Relaxed structures from a DFT study of these cases:
- bis(cyclopentadienyl)nickel adsorbed on a full inhibitor layer of aniline (bound by aniline → C6H6N* + ½ H2; 1.9 per nm²) on bare Ru(0001)
- the reaction NiCp2 → C10H9Ni* + H* (by C-H scission; NiCp2 = bis(cyclopentadienyl)nickel) at a full inhibitor layer of aniline (bound by aniline → C6H6N* + ½ H2; 1.9 per nm²) on bare Ru(0001)
- bis(cyclopentadienyl)nickel adsorbed on a full inhibitor layer of aniline (bound by aniline → C6H6N* + ½ H2; 1.9 per nm²), less one molecule per cell, on bare Ru(0001)
- the reaction NiCp2 → Ni(C5H5)* + C5H5* (NiCp2 = bis(cyclopentadienyl)nickel) at a full inhibitor layer of aniline (bound by aniline → C6H6N* + ½ H2; 1.9 per nm²), less one molecule per cell, on bare Ru(0001)
- the reaction NiCp2 → C10H9Ni* + H* (by C-H scission; NiCp2 = bis(cyclopentadienyl)nickel) at a full inhibitor layer of aniline (bound by aniline → C6H6N* + ½ H2; 1.9 per nm²), less one molecule per cell, on bare Ru(0001)
- the reaction [C6H5N]H* + NiCp2 → [C6H5N]Ni(C5H5)* + CpH (NiCp2 = bis(cyclopentadienyl)nickel) at a full inhibitor layer of aniline (bound by aniline → C6H6N* + ½ H2; 1.9 per nm²), less one molecule per cell, on bare Ru(0001)

They can include metastable forms and reference structures, such as a clean host or a free molecule. Learned potentials proposed many of the starting structures, and made any amorphous part.

A slab (C22H22N2NiRu100), relaxed in r2SCAN+rVV10 with the first 50 atoms held:
147
Lattice="13.485 0 0 -6.7425 11.6784 0 0 0 25" pbc="T T F"
Ru 0 1.557 6
Ru 2.697 1.557 6
Ru 5.394 1.557 6
Ru 8.091 1.557 6
Ru 10.788 1.557 6
Ru -1.349 3.893 6
Ru 1.348 3.893 6
Ru 4.045 3.893 6
Ru 6.742 3.893 6
Ru 9.439 3.893 6
Ru -2.697 6.229 6
Ru 0 6.229 6
Ru 2.697 6.229 6
Ru 5.394 6.229 6
Ru 8.091 6.229 6
Ru -4.046 8.564 6
Ru -1.349 8.564 6
Ru 1.348 8.564 6
Ru 4.045 8.564 6
Ru 6.742 8.564 6
Ru -5.394 10.9 6
Ru -2.697 10.9 6
Ru 0 10.9 6
Ru 2.697 10.9 6
Ru 5.394 10.9 6
Ru 1.348 0.779 8.126
Ru 4.045 0.779 8.126
Ru 6.742 0.779 8.126
Ru 9.439 0.779 8.126
Ru 12.136 0.779 8.126
Ru 0 3.114 8.126
Ru 2.697 3.114 8.126
Ru 5.394 3.114 8.126
Ru 8.091 3.114 8.126
Ru 10.788 3.114 8.126
Ru -1.349 5.45 8.126
Ru 1.348 5.45 8.126
Ru 4.045 5.45 8.126
Ru 6.742 5.45 8.126
Ru 9.439 5.45 8.126
Ru -2.697 7.786 8.126
Ru 0 7.786 8.126
Ru 2.697 7.786 8.126
Ru 5.394 7.786 8.126
Ru 8.091 7.786 8.126
Ru -4.046 10.121 8.126
Ru -1.349 10.121 8.126
Ru 1.348 10.121 8.126
Ru 4.045 10.121 8.126
Ru 6.742 10.121 8.126
Ru 10.794 1.543 10.245
Ru 2.692 1.555 10.245
Ru 1.359 3.908 10.213
Ru 4.058 3.896 10.233
Ru 6.739 3.885 10.246
Ru 9.424 3.905 10.222
Ru 2.687 6.237 10.241
Ru 5.397 6.232 10.224
Ru -5.395 10.904 10.246
Ru -2.698 10.901 10.221
Ru 8.093 1.549 10.259
Ru -0.004 1.564 10.267
Ru 5.392 1.554 10.262
Ru -1.348 3.892 10.269
Ru -2.69 6.215 10.285
Ru -0.008 6.219 10.253
Ru 8.078 6.234 10.265
Ru -4.045 8.557 10.265
Ru -1.351 8.554 10.253
Ru 1.347 8.569 10.261
Ru 4.038 8.557 10.251
Ru 6.742 8.562 10.254
Ru -0.003 10.908 10.259
Ru 2.695 10.906 10.254
Ru 5.393 10.905 10.26
Ru 1.355 0.809 12.301
Ru 4.028 0.834 12.321
Ru 9.457 0.816 12.343
Ru 0.126 3.084 12.286
Ru 2.675 3.135 12.254
Ru 5.4 3.121 12.29
Ru 8.129 3.118 12.269
Ru 10.695 3.093 12.28
Ru 1.326 5.415 12.329
Ru 4.037 5.441 12.317
Ru 9.443 5.432 12.287
Ru -2.719 7.767 12.289
Ru 0.023 7.789 12.33
Ru 2.68 7.825 12.291
Ru 5.389 7.81 12.31
Ru -4.054 10.124 12.323
Ru -1.334 10.102 12.314
Ru 1.352 10.078 12.284
Ru 4.021 10.126 12.326
Ru 6.757 10.124 12.273
Ru 6.754 0.793 12.352
Ru 12.197 0.768 12.397
Ru 6.769 5.392 12.356
Ru 8.1 7.79 12.351
Ru -1.398 5.471 12.458
Ni -1.361 3.249 14.165
C -0.23 6.385 14.179
C 4.194 11.585 14.182
H -0.027 7.498 14.269
H 3.956 10.489 14.302
C 5.36 0.037 14.432
C 2.87 0.145 14.399
C 5.659 4.744 14.407
C 4.327 6.821 14.425
C 6.818 6.949 14.445
C 5.529 7.618 14.44
C -2.763 9.635 14.443
N 6.554 0.696 14.483
C 4.14 0.815 14.453
C 9.911 0.909 14.484
C 0.866 5.441 14.456
C 4.369 5.392 14.458
C 6.869 5.503 14.499
N 7.947 7.711 14.494
C -1.467 10.265 14.459
C -3.97 10.393 14.48
C 12.225 0.408 14.621
H 7.276 0.022 14.736
H 1.985 0.731 14.665
H 5.714 3.687 14.682
C -1.45 5.855 14.745
H 3.402 7.316 14.721
H -2.82 8.588 14.738
H 8.733 7.119 14.765
H 8.97 0.616 14.936
H 4.2 1.819 14.86
H 3.538 4.839 14.881
H 7.773 5.036 14.881
H 1.78 5.841 14.89
H 5.5 8.602 14.897
H -0.632 9.731 14.902
H -4.869 9.915 14.852
H 6.301 11.423 14.881
H -2.322 6.452 14.972
C 10.62 2.018 15.149
C 0.239 4.327 15.201
C 11.987 1.656 15.343
C -1.111 4.66 15.502
H 10.082 2.727 15.766
H 0.831 3.613 15.76
H -0.885 1.951 16.19
H -1.673 4.328 16.37

A slab (C22H22N2NiRu100), relaxed in r2SCAN+rVV10 with the first 50 atoms held:
147
Lattice="13.485 0 0 -6.7425 11.6784 0 0 0 25" pbc="T T F"
Ru 0 1.557 6
Ru 2.697 1.557 6
Ru 5.394 1.557 6
Ru 8.091 1.557 6
Ru 10.788 1.557 6
Ru -1.349 3.893 6
Ru 1.348 3.893 6
Ru 4.045 3.893 6
Ru 6.742 3.893 6
Ru 9.439 3.893 6
Ru -2.697 6.229 6
Ru 0 6.229 6
Ru 2.697 6.229 6
Ru 5.394 6.229 6
Ru 8.091 6.229 6
Ru -4.046 8.564 6
Ru -1.349 8.564 6
Ru 1.348 8.564 6
Ru 4.045 8.564 6
Ru 6.742 8.564 6
Ru -5.394 10.9 6
Ru -2.697 10.9 6
Ru 0 10.9 6
Ru 2.697 10.9 6
Ru 5.394 10.9 6
Ru 1.348 0.779 8.126
Ru 4.045 0.779 8.126
Ru 6.742 0.779 8.126
Ru 9.439 0.779 8.126
Ru 12.136 0.779 8.126
Ru 0 3.114 8.126
Ru 2.697 3.114 8.126
Ru 5.394 3.114 8.126
Ru 8.091 3.114 8.126
Ru 10.788 3.114 8.126
Ru -1.349 5.45 8.126
Ru 1.348 5.45 8.126
Ru 4.045 5.45 8.126
Ru 6.742 5.45 8.126
Ru 9.439 5.45 8.126
Ru -2.697 7.786 8.126
Ru 0 7.786 8.126
Ru 2.697 7.786 8.126
Ru 5.394 7.786 8.126
Ru 8.091 7.786 8.126
Ru -4.046 10.121 8.126
Ru -1.349 10.121 8.126
Ru 1.348 10.121 8.126
Ru 4.045 10.121 8.126
Ru 6.742 10.121 8.126
Ru 10.794 1.543 10.242
Ru 2.693 1.556 10.245
Ru 1.357 3.908 10.217
Ru 4.058 3.896 10.233
Ru 6.74 3.885 10.247
Ru 9.426 3.905 10.223
Ru 2.688 6.236 10.241
Ru 5.397 6.231 10.224
Ru -5.394 10.904 10.245
Ru -2.698 10.902 10.222
Ru 8.094 1.55 10.26
Ru -0.002 1.563 10.265
Ru 5.393 1.555 10.263
Ru -1.347 3.893 10.269
Ru -2.689 6.215 10.286
Ru -0.008 6.219 10.253
Ru 8.078 6.234 10.266
Ru -4.045 8.557 10.265
Ru -1.351 8.555 10.252
Ru 1.348 8.569 10.26
Ru 4.038 8.559 10.253
Ru 6.743 8.562 10.254
Ru -0.001 10.909 10.257
Ru 2.695 10.907 10.254
Ru 5.394 10.903 10.26
Ru 1.355 0.811 12.3
Ru 4.029 0.836 12.325
Ru 9.459 0.819 12.342
Ru 0.123 3.081 12.287
Ru 2.674 3.138 12.256
Ru 5.403 3.121 12.291
Ru 8.128 3.119 12.268
Ru 10.703 3.091 12.28
Ru 1.328 5.418 12.332
Ru 4.038 5.44 12.317
Ru 9.443 5.431 12.289
Ru -2.719 7.769 12.287
Ru 0.022 7.793 12.33
Ru 2.681 7.827 12.292
Ru 5.389 7.812 12.311
Ru -4.052 10.123 12.328
Ru -1.334 10.105 12.308
Ru 1.353 10.079 12.283
Ru 4.021 10.128 12.326
Ru 6.759 10.124 12.274
Ru 6.756 0.79 12.353
Ru 12.197 0.766 12.382
Ru 6.77 5.394 12.356
Ru 8.101 7.79 12.352
Ru -1.396 5.48 12.463
Ni -1.381 3.343 14.168
C -0.227 6.414 14.174
C 4.184 11.618 14.186
H -0.017 7.529 14.257
H 3.946 10.526 14.315
C 5.358 0.027 14.433
C 2.87 0.175 14.401
C 5.655 4.753 14.408
C 4.333 6.838 14.422
C 6.826 6.952 14.446
C 5.54 7.628 14.441
C -2.8 9.646 14.441
N 6.562 0.668 14.486
C 4.15 0.824 14.457
C 9.906 0.948 14.482
C 4.368 5.407 14.458
C 0.867 5.47 14.461
C 6.869 5.506 14.5
N 7.958 7.709 14.496
C -1.492 10.256 14.453
C -3.994 10.423 14.483
C 12.22 0.447 14.604
H 1.995 0.775 14.669
H 5.705 3.696 14.683
H 3.411 7.338 14.719
H -2.875 8.603 14.741
H 0.531 11.657 14.729
C -1.444 5.897 14.76
H 8.742 7.11 14.761
H 8.958 0.674 14.929
H 4.227 1.827 14.864
H 3.537 4.861 14.888
H 7.77 5.033 14.882
H 1.785 5.873 14.884
H 5.516 8.612 14.898
H -0.668 9.709 14.903
H -4.898 9.962 14.861
H 6.292 11.461 14.876
H -2.319 6.497 14.972
C 10.621 2.064 15.131
C 0.239 4.373 15.227
C 11.99 1.706 15.311
C -1.104 4.717 15.536
H 10.087 2.776 15.747
H 0.829 3.651 15.778
H -0.878 2.001 16.153
H -1.669 4.384 16.401

A slab (C22H22N2NiRu100), relaxed in r2SCAN+rVV10 with the first 50 atoms held:
147
Lattice="13.485 0 0 -6.7425 11.6784 0 0 0 25" pbc="T T F"
Ru 0 1.557 6
Ru 2.697 1.557 6
Ru 5.394 1.557 6
Ru 8.091 1.557 6
Ru 10.788 1.557 6
Ru -1.349 3.893 6
Ru 1.348 3.893 6
Ru 4.045 3.893 6
Ru 6.742 3.893 6
Ru 9.439 3.893 6
Ru -2.697 6.229 6
Ru 0 6.229 6
Ru 2.697 6.229 6
Ru 5.394 6.229 6
Ru 8.091 6.229 6
Ru -4.046 8.564 6
Ru -1.349 8.564 6
Ru 1.348 8.564 6
Ru 4.045 8.564 6
Ru 6.742 8.564 6
Ru -5.394 10.9 6
Ru -2.697 10.9 6
Ru 0 10.9 6
Ru 2.697 10.9 6
Ru 5.394 10.9 6
Ru 1.348 0.779 8.126
Ru 4.045 0.779 8.126
Ru 6.742 0.779 8.126
Ru 9.439 0.779 8.126
Ru 12.136 0.779 8.126
Ru 0 3.114 8.126
Ru 2.697 3.114 8.126
Ru 5.394 3.114 8.126
Ru 8.091 3.114 8.126
Ru 10.788 3.114 8.126
Ru -1.349 5.45 8.126
Ru 1.348 5.45 8.126
Ru 4.045 5.45 8.126
Ru 6.742 5.45 8.126
Ru 9.439 5.45 8.126
Ru -2.697 7.786 8.126
Ru 0 7.786 8.126
Ru 2.697 7.786 8.126
Ru 5.394 7.786 8.126
Ru 8.091 7.786 8.126
Ru -4.046 10.121 8.126
Ru -1.349 10.121 8.126
Ru 1.348 10.121 8.126
Ru 4.045 10.121 8.126
Ru 6.742 10.121 8.126
Ru 2.689 1.555 10.248
Ru 1.364 3.912 10.2
Ru 4.056 3.896 10.236
Ru 6.741 3.887 10.246
Ru 9.425 3.899 10.23
Ru -0.003 6.22 10.244
Ru 2.691 6.233 10.241
Ru 5.398 6.226 10.223
Ru 4.034 8.548 10.221
Ru -1.354 8.557 10.25
Ru -2.697 10.899 10.221
Ru 5.379 10.896 10.242
Ru 0.001 1.567 10.265
Ru 5.393 1.552 10.259
Ru 8.092 1.555 10.255
Ru 10.798 1.555 10.263
Ru -1.349 3.895 10.252
Ru -2.696 6.222 10.274
Ru 8.079 6.233 10.263
Ru -4.048 8.56 10.263
Ru 1.352 8.568 10.274
Ru 6.736 8.563 10.255
Ru -5.399 10.909 10.254
Ru -0.008 10.911 10.259
Ru 2.705 10.903 10.268
Ru 1.357 0.809 12.303
Ru 4.03 0.833 12.312
Ru 6.755 0.803 12.344
Ru 9.474 0.822 12.348
Ru 0.07 3.1 12.281
Ru 2.667 3.137 12.251
Ru 5.398 3.124 12.287
Ru 8.146 3.114 12.275
Ru 10.733 3.122 12.295
Ru 1.315 5.411 12.324
Ru 4.038 5.443 12.323
Ru 9.451 5.43 12.281
Ru -2.718 7.774 12.285
Ru 0.015 7.771 12.321
Ru 2.675 7.81 12.306
Ru 5.39 7.808 12.302
Ru 8.097 7.793 12.348
Ru -4.057 10.131 12.318
Ru -1.329 10.098 12.327
Ru 1.33 10.086 12.301
Ru 6.743 10.122 12.272
Ru 12.193 0.793 12.411
Ru 6.771 5.393 12.36
Ru -1.4 5.454 12.397
Ru 4.052 10.158 12.4
H 2.673 9.352 13.397
C 4.31 11.361 14.025
Ni -1.223 2.727 14.239
C -0.287 6.235 14.205
H -0.129 7.339 14.322
C 2.878 0.09 14.397
C 5.371 0.079 14.426
C 4.122 0.809 14.444
C 5.686 4.721 14.411
C 4.321 6.776 14.437
C 6.808 6.946 14.444
C 5.509 7.595 14.434
C -2.669 9.625 14.445
C 10.003 0.599 14.49
N 6.535 0.791 14.468
C 0.821 5.305 14.466
C 4.387 5.351 14.467
C 6.883 5.502 14.504
N 7.926 7.726 14.487
C -3.908 10.338 14.475
C -1.4 10.303 14.47
C 12.288 0.124 14.627
H 1.973 0.643 14.666
H 5.76 3.664 14.683
C -1.517 5.622 14.657
H 3.392 7.256 14.741
H -2.686 8.574 14.736
H 6.438 11.189 14.723
H 7.286 0.18 14.782
H 9.042 0.207 14.81
H 4.144 1.814 14.849
H 8.721 7.153 14.77
H -4.789 9.827 14.848
H 3.565 4.782 14.886
H 7.796 5.048 14.878
H 1.743 5.693 14.893
H -2.398 6.191 14.928
H 5.456 8.586 14.873
H -0.539 9.801 14.902
C 0.217 4.146 15.146
C 10.649 1.577 15.367
C -1.169 4.383 15.357
C 12.005 1.23 15.536
H 0.819 3.457 15.726
H 10.096 2.25 16.01
H -1.735 4.044 16.218
H -0.859 1.504 16.384

A slab (C22H22N2NiRu100), relaxed in r2SCAN+rVV10 with the first 50 atoms held:
147
Lattice="13.485 0 0 -6.7425 11.6784 0 0 0 25" pbc="T T F"
Ru 0 1.557 6
Ru 2.697 1.557 6
Ru 5.394 1.557 6
Ru 8.091 1.557 6
Ru 10.788 1.557 6
Ru -1.349 3.893 6
Ru 1.348 3.893 6
Ru 4.045 3.893 6
Ru 6.742 3.893 6
Ru 9.439 3.893 6
Ru -2.697 6.229 6
Ru 0 6.229 6
Ru 2.697 6.229 6
Ru 5.394 6.229 6
Ru 8.091 6.229 6
Ru -4.046 8.564 6
Ru -1.349 8.564 6
Ru 1.348 8.564 6
Ru 4.045 8.564 6
Ru 6.742 8.564 6
Ru -5.394 10.9 6
Ru -2.697 10.9 6
Ru 0 10.9 6
Ru 2.697 10.9 6
Ru 5.394 10.9 6
Ru 1.348 0.779 8.126
Ru 4.045 0.779 8.126
Ru 6.742 0.779 8.126
Ru 9.439 0.779 8.126
Ru 12.136 0.779 8.126
Ru 0 3.114 8.126
Ru 2.697 3.114 8.126
Ru 5.394 3.114 8.126
Ru 8.091 3.114 8.126
Ru 10.788 3.114 8.126
Ru -1.349 5.45 8.126
Ru 1.348 5.45 8.126
Ru 4.045 5.45 8.126
Ru 6.742 5.45 8.126
Ru 9.439 5.45 8.126
Ru -2.697 7.786 8.126
Ru 0 7.786 8.126
Ru 2.697 7.786 8.126
Ru 5.394 7.786 8.126
Ru 8.091 7.786 8.126
Ru -4.046 10.121 8.126
Ru -1.349 10.121 8.126
Ru 1.348 10.121 8.126
Ru 4.045 10.121 8.126
Ru 6.742 10.121 8.126
Ru 2.688 1.564 10.25
Ru 10.797 1.553 10.241
Ru -1.346 3.893 10.244
Ru 4.052 3.892 10.245
Ru 9.438 3.899 10.242
Ru 2.694 6.233 10.247
Ru 5.393 6.229 10.227
Ru -5.395 10.907 10.245
Ru -2.697 10.902 10.225
Ru 5.401 10.905 10.24
Ru -0.001 1.558 10.258
Ru 5.392 1.553 10.261
Ru 8.09 1.553 10.256
Ru 1.354 3.904 10.252
Ru 6.74 3.889 10.259
Ru -2.698 6.23 10.26
Ru 0.005 6.23 10.265
Ru 8.085 6.236 10.266
Ru -4.044 8.564 10.266
Ru -1.345 8.558 10.25
Ru 1.346 8.568 10.258
Ru 4.045 8.567 10.258
Ru 6.747 8.558 10.257
Ru -0.001 10.908 10.254
Ru 2.702 10.908 10.251
Ru 1.342 0.807 12.306
Ru 4.022 0.838 12.319
Ru 6.751 0.793 12.346
Ru 9.45 0.77 12.348
Ru 0.047 3.113 12.29
Ru 2.654 3.147 12.282
Ru 5.412 3.118 12.294
Ru 8.106 3.108 12.274
Ru 10.805 3.136 12.314
Ru -1.364 5.449 12.318
Ru 1.355 5.435 12.323
Ru 4.028 5.44 12.336
Ru 6.781 5.399 12.349
Ru 9.488 5.454 12.284
Ru -2.679 7.748 12.305
Ru 0.023 7.791 12.322
Ru 2.672 7.82 12.304
Ru 5.397 7.81 12.312
Ru -4.052 10.132 12.316
Ru -1.318 10.096 12.323
Ru 1.379 10.076 12.283
Ru 4.042 10.118 12.277
Ru 6.736 10.146 12.278
Ru 12.157 0.77 12.403
Ru 8.107 7.794 12.355
Ni -0.021 6.219 14.245
C 2.917 0.098 14.407
C 5.408 0.075 14.436
C 9.62 1.902 14.417
C 10.845 2.697 14.421
C 5.672 4.735 14.412
C 4.322 6.799 14.444
C 6.813 6.951 14.445
C 5.516 7.606 14.446
C -2.642 9.627 14.425
C 11.426 0.408 14.513
C 9.958 0.507 14.482
C 4.161 0.811 14.455
N 6.577 0.779 14.482
C 11.956 1.736 14.472
C 4.381 5.375 14.475
C 6.878 5.505 14.494
N 7.935 7.724 14.491
C -3.878 10.344 14.467
C -1.372 10.301 14.463
H 2.013 0.649 14.677
H 8.652 2.288 14.727
H 5.736 3.678 14.683
H 3.386 7.275 14.731
H -2.664 8.567 14.682
H 7.332 0.155 14.763
H -0.542 1.996 14.836
H 8.732 7.147 14.763
H -4.759 9.838 14.845
H 4.186 1.817 14.861
H 10.897 3.644 14.946
H 3.543 4.811 14.864
H 7.786 5.049 14.878
H 5.478 8.596 14.89
H -0.502 9.782 14.853
H 2.588 11.425 14.931
H 5.203 11.246 14.954
H -0.387 3.881 15.865
C -0.235 4.946 15.917
H -2.318 5.764 15.909
C -1.253 5.94 15.944
H 1.985 5.123 16.008
C 1.023 5.607 15.983
C 0.785 7.007 16.05
C -0.622 7.21 16.028
H 1.534 7.782 16.115
H -1.123 8.162 16.103

A slab (C22H22N2NiRu100), relaxed in r2SCAN+rVV10 with the first 50 atoms held:
147
Lattice="13.485 0 0 -6.7425 11.6784 0 0 0 25" pbc="T T F"
Ru 0 1.557 6
Ru 2.697 1.557 6
Ru 5.394 1.557 6
Ru 8.091 1.557 6
Ru 10.788 1.557 6
Ru -1.349 3.893 6
Ru 1.348 3.893 6
Ru 4.045 3.893 6
Ru 6.742 3.893 6
Ru 9.439 3.893 6
Ru -2.697 6.229 6
Ru 0 6.229 6
Ru 2.697 6.229 6
Ru 5.394 6.229 6
Ru 8.091 6.229 6
Ru -4.046 8.564 6
Ru -1.349 8.564 6
Ru 1.348 8.564 6
Ru 4.045 8.564 6
Ru 6.742 8.564 6
Ru -5.394 10.9 6
Ru -2.697 10.9 6
Ru 0 10.9 6
Ru 2.697 10.9 6
Ru 5.394 10.9 6
Ru 1.348 0.779 8.126
Ru 4.045 0.779 8.126
Ru 6.742 0.779 8.126
Ru 9.439 0.779 8.126
Ru 12.136 0.779 8.126
Ru 0 3.114 8.126
Ru 2.697 3.114 8.126
Ru 5.394 3.114 8.126
Ru 8.091 3.114 8.126
Ru 10.788 3.114 8.126
Ru -1.349 5.45 8.126
Ru 1.348 5.45 8.126
Ru 4.045 5.45 8.126
Ru 6.742 5.45 8.126
Ru 9.439 5.45 8.126
Ru -2.697 7.786 8.126
Ru 0 7.786 8.126
Ru 2.697 7.786 8.126
Ru 5.394 7.786 8.126
Ru 8.091 7.786 8.126
Ru -4.046 10.121 8.126
Ru -1.349 10.121 8.126
Ru 1.348 10.121 8.126
Ru 4.045 10.121 8.126
Ru 6.742 10.121 8.126
Ru 2.689 1.558 10.242
Ru 10.798 1.555 10.23
Ru -1.314 3.911 10.215
Ru 1.356 3.892 10.242
Ru 4.053 3.891 10.249
Ru 6.745 3.875 10.25
Ru 9.441 3.889 10.243
Ru 5.385 6.231 10.226
Ru -1.348 8.547 10.244
Ru 1.347 8.568 10.238
Ru 4.033 8.568 10.246
Ru 6.746 8.558 10.244
Ru -2.699 10.903 10.223
Ru 5.397 10.899 10.247
Ru -0.007 1.563 10.252
Ru 5.402 1.553 10.264
Ru 8.101 1.551 10.269
Ru -2.701 6.226 10.264
Ru 0.004 6.225 10.257
Ru 2.699 6.234 10.251
Ru 8.084 6.228 10.262
Ru -4.048 8.557 10.262
Ru -5.393 10.901 10.252
Ru 0.008 10.913 10.27
Ru 2.699 10.916 10.272
Ru 12.179 0.733 12.282
Ru 1.309 0.814 12.313
Ru 4.019 0.814 12.319
Ru 0.036 3.12 12.292
Ru 2.66 3.13 12.277
Ru 5.389 3.112 12.299
Ru 8.114 3.132 12.349
Ru 10.861 3.115 12.291
Ru 1.324 5.44 12.294
Ru 6.746 5.426 12.311
Ru 9.472 5.442 12.284
Ru -1.334 5.471 12.293
Ru -2.675 7.736 12.308
Ru 0.025 7.749 12.287
Ru 2.656 7.82 12.315
Ru 5.368 7.836 12.315
Ru -4.071 10.106 12.333
Ru -1.346 10.072 12.291
Ru 1.39 10.115 12.311
Ru 4.054 10.151 12.3
Ru 6.717 10.15 12.279
Ru 9.509 0.776 12.418
Ru 4.024 5.426 12.353
Ru 8.089 7.77 12.358
Ru 6.739 0.777 12.457
C 9.95 2.468 14.104
H 11.005 2.987 14.131
C 2.794 0.044 14.413
N 6.47 0.495 14.389
C 8.779 3.281 14.417
C 6.655 6.991 14.426
C 4.171 7.153 14.402
C 5.456 7.797 14.445
C -2.902 9.504 14.427
C -1.586 10.089 14.429
C -1.465 11.533 14.404
Ni 1.413 11.477 14.437
C 4.077 0.679 14.455
C 5.223 4.94 14.461
C 6.531 5.549 14.451
C 4.04 5.726 14.507
N 7.869 7.618 14.478
C -4.082 10.297 14.488
H 9.039 4.335 14.577
H 1.919 0.649 14.671
H 8.584 6.943 14.749
H 3.302 7.752 14.685
H -2.983 8.451 14.703
H 5.163 3.895 14.765
H -5 9.844 14.84
C 9.916 1.246 14.884
H 4.173 1.67 14.883
H 7.334 5.001 14.918
H 3.119 5.31 14.898
H 5.546 8.797 14.853
H -0.77 9.521 14.85
H 10.779 0.612 15.028
H 1.195 9.129 15.003
H 3.762 9.791 15.391
H 6.998 2.482 15.485
C 8.079 2.596 15.591
C 8.788 1.271 15.731
C 1.538 9.887 15.713
C 2.94 9.949 16.076
H 8.255 3.173 16.511
H 8.732 0.707 16.655
C 0.805 10.153 16.945
H -0.272 10.152 17.041
C 3.037 10.289 17.403
C 1.708 10.408 17.943
H 3.953 10.455 17.953
H 1.471 10.67 18.965

A slab (C17H16N2NiRu100), relaxed in r2SCAN+rVV10 with the first 50 atoms held:
136
Lattice="13.485 0 0 -6.7425 11.6784 0 0 0 25" pbc="T T F"
Ru 0 1.557 6
Ru 2.697 1.557 6
Ru 5.394 1.557 6
Ru 8.091 1.557 6
Ru 10.788 1.557 6
Ru -1.349 3.893 6
Ru 1.348 3.893 6
Ru 4.045 3.893 6
Ru 6.742 3.893 6
Ru 9.439 3.893 6
Ru -2.697 6.229 6
Ru 0 6.229 6
Ru 2.697 6.229 6
Ru 5.394 6.229 6
Ru 8.091 6.229 6
Ru -4.046 8.564 6
Ru -1.349 8.564 6
Ru 1.348 8.564 6
Ru 4.045 8.564 6
Ru 6.742 8.564 6
Ru -5.394 10.9 6
Ru -2.697 10.9 6
Ru 0 10.9 6
Ru 2.697 10.9 6
Ru 5.394 10.9 6
Ru 1.348 0.779 8.126
Ru 4.045 0.779 8.126
Ru 6.742 0.779 8.126
Ru 9.439 0.779 8.126
Ru 12.136 0.779 8.126
Ru 0 3.114 8.126
Ru 2.697 3.114 8.126
Ru 5.394 3.114 8.126
Ru 8.091 3.114 8.126
Ru 10.788 3.114 8.126
Ru -1.349 5.45 8.126
Ru 1.348 5.45 8.126
Ru 4.045 5.45 8.126
Ru 6.742 5.45 8.126
Ru 9.439 5.45 8.126
Ru -2.697 7.786 8.126
Ru 0 7.786 8.126
Ru 2.697 7.786 8.126
Ru 5.394 7.786 8.126
Ru 8.091 7.786 8.126
Ru -4.046 10.121 8.126
Ru -1.349 10.121 8.126
Ru 1.348 10.121 8.126
Ru 4.045 10.121 8.126
Ru 6.742 10.121 8.126
Ru 2.686 1.563 10.244
Ru 10.803 1.564 10.234
Ru -1.342 3.895 10.248
Ru 1.351 3.898 10.241
Ru 6.743 3.881 10.247
Ru 9.446 3.895 10.249
Ru 5.391 6.23 10.229
Ru -1.35 8.548 10.246
Ru 1.349 8.559 10.243
Ru -2.696 10.905 10.23
Ru 8.102 1.549 10.26
Ru -0.005 1.561 10.262
Ru 5.397 1.553 10.259
Ru 4.05 3.892 10.251
Ru -2.696 6.228 10.264
Ru 0.005 6.223 10.255
Ru 2.7 6.238 10.258
Ru 8.088 6.233 10.261
Ru -4.045 8.56 10.261
Ru 4.038 8.566 10.252
Ru 6.742 8.56 10.252
Ru -5.394 10.904 10.256
Ru 0.006 10.899 10.264
Ru 2.696 10.907 10.252
Ru 5.397 10.902 10.258
Ru 1.308 0.818 12.312
Ru 4.022 0.828 12.333
Ru 9.464 0.792 12.311
Ru 12.15 0.783 12.294
Ru 0.011 3.119 12.306
Ru 2.648 3.139 12.281
Ru 5.397 3.115 12.297
Ru 8.146 3.114 12.283
Ru 10.796 3.123 12.298
Ru 1.325 5.442 12.299
Ru 4.031 5.438 12.342
Ru 6.779 5.403 12.326
Ru 9.484 5.42 12.291
Ru -1.337 5.456 12.309
Ru -2.664 7.734 12.306
Ru 0.032 7.745 12.293
Ru 2.649 7.807 12.303
Ru 5.388 7.823 12.331
Ru -4.055 10.13 12.317
Ru -1.333 10.069 12.321
Ru 1.384 10.123 12.313
Ru 4.04 10.161 12.317
Ru 6.727 10.16 12.289
Ru 6.77 0.79 12.375
Ru 8.114 7.784 12.356
C 2.976 0.063 14.441
N 6.646 0.669 14.353
C 5.507 4.816 14.438
C 6.829 6.928 14.442
C 4.336 6.977 14.445
C -2.624 9.57 14.433
C -1.266 11.664 14.404
C 4.23 0.747 14.468
C 4.274 5.545 14.496
C 6.777 5.482 14.48
N 7.999 7.624 14.486
C 5.587 7.681 14.461
C -1.344 10.212 14.463
C -3.851 10.308 14.469
Ni 1.58 11.546 14.466
H 4.131 10.072 14.575
H 2.083 0.628 14.714
H 5.494 3.757 14.707
H 8.762 6.991 14.727
H 3.441 7.526 14.732
H -2.661 8.51 14.693
H -0.48 9.675 14.838
H 4.285 1.749 14.878
H 7.642 4.948 14.863
H 3.391 5.069 14.907
H 5.645 8.667 14.906
H -4.738 9.817 14.853
C 3.354 10.603 15.126
H 10.927 1.006 15.198
C 10.166 0.306 15.511
H 1.911 8.981 15.695
C 2.224 10.011 15.768
C 9.075 0.569 16.357
C 1.579 11.037 16.5
H 8.819 1.524 16.787
H 0.671 10.927 17.074
